Simulation summary

HgZn<sub>7</sub>S<sub>6</sub>Se<sub>2</sub> (space group P3m1), neutral Zn vacancy defect (site 6 of 7), 48-atom simulation cell, with respect to the elemental phases by SevenNet-0 (machine-learned potential) => formation energy 2.58 eV
Ti5Ru3CoCu3 (space group P4mm), neutral Ru vacancy (site 2 of 3), 48-atom cell, from the pure elements by r²SCAN => formation energy 1.80 eV